Simulation summary

* ErFe4B in P6/mmm: r2SCAN (remark: 4f moments left out) net moment 1.4 μB per atom [experiment: saturation moment per atom 0.347 μB (CeCo4B type, 4.2 K)]
* Na2CdS2 (0001) surface in P3m1: r²SCAN+rVV10 surface energy 0.5 J/m²
* Zn2TeSe in R3m: r²SCAN+rVV10 density 5.55 g/cm³, energy above competing phases 31 meV/atom, cohesive energy 2.79 eV/atom
* La4SnSe3 in I4/mmm: the Boltzmann equation for a metal (on r²SCAN's electron-phonon coupling, with PBEsol's spin-orbit correction) mean free path of electrons at 300 K in r2SCAN, with any correction for spin-orbit coupling 8.0 nm, phonon-limited resistivity at 300 K 29.51 μΩ cm, resistivity at 300 K of a square wire 8 nm wide in r2SCAN, with any correction for spin-orbit coupling 51.9 μΩ cm, Drude lifetime of the electrons at 300 K in r2SCAN, with any correction for spin-orbit coupling 13.0 fs, ratio of the highest to the lowest resistivity by direction in r2SCAN, with any correction for spin-orbit coupling 1.02, phonon-limited resistivity at 300 K along the best direction in r2SCAN, with any correction for spin-orbit coupling 29.34 μΩ cm
* ZrTi4C5 in C2/m: r2SCAN density 5.29 g/cm³, energy above competing phases 50 meV/atom, cohesive energy 7.18 eV/atom, states at Fermi level 0.13 per eV per atom
* InSn2Te3 in P-3m1: r2SCAN spin polarisation of the current, negative for the minority spin 0.00 %, lowest plasma frequency of any direction 3.60 eV, highest plasma frequency of any direction 4.14 eV, resistivity times mean free path 26.6 10⁻¹⁶ Ω m², resistivity times mean free path, along the best axis 23.6 10⁻¹⁶ Ω m², resistivity times mean free path, along the worst axis 28.3 10⁻¹⁶ Ω m²
* Mn2CrI4Br2 in C2/m: HSE06 calculated least direct gap 2.37 eV
* Sc5Co2In4 in Pbam: r2SCAN volume 20 Å³ per atom
* CrVO4-III, temperature: 300: Boltzmann equation in PET-OMat, on a structure that the potential relaxed and DFT didn't mean width of the phonons, as a share of their frequency, at 300 K by the Boltzmann equation in a learned potential 0.71 %, share of the lattice thermal conductivity that is tunnelling between modes at 300 K by the Boltzmann equation in a learned potential 0.99 %, share of the heat-carrying phonons' scattering that is by four-phonon collisions at 300 K by the Boltzmann equation in a learned potential 4.2 %, free path beyond which half of the heat is carried at 300 K by the Boltzmann equation in a learned potential 58.7 nm
* AgCuHgSiTe4 in I-4: HSE06 calculated least direct gap 1.09 eV
* Sc3OsC4 in Immm: r2SCAN spin polarisation of the current, negative for the minority spin 0.00 %, lowest plasma frequency of any direction 1.93 eV, highest plasma frequency of any direction 5.11 eV, resistivity times mean free path 18.3 10⁻¹⁶ Ω m², resistivity times mean free path, along the best axis 8.9 10⁻¹⁶ Ω m², resistivity times mean free path, along the worst axis 56.5 10⁻¹⁶ Ω m²
* BaFeTeO6 in C2: r2SCAN (remark: without scattering by spins) lattice thermal conductivity along a at 300 K by the Boltzmann equation in r2SCAN 6.33 W/(m K), lattice thermal conductivity along b at 300 K by the Boltzmann equation in r2SCAN 5.79 W/(m K), lattice thermal conductivity along c at 300 K by the Boltzmann equation in r2SCAN 3.96 W/(m K), mean lattice thermal conductivity with one isotope of each element at 300 K by the Boltzmann equation in r2SCAN 5.39 W/(m K), lattice thermal conductivity in its best direction at 300 K by the Boltzmann equation in r2SCAN 6.33 W/(m K)
* Sc4Zn3Ga (01-12) surface in R-3m: r2SCAN surface energy 1.6 J/m²
* Ca2Sb2S5 in P21/c: HSE06, with r²SCAN's spin-orbit correction calculated band gap in the photodiode 2.08 eV
* Mg2CdSe3 in Cmc21: r2SCAN volume 27 Å³ per atom
* NbMo6 (20-25) surface in R-3m: r2SCAN surface energy 3.2 J/m²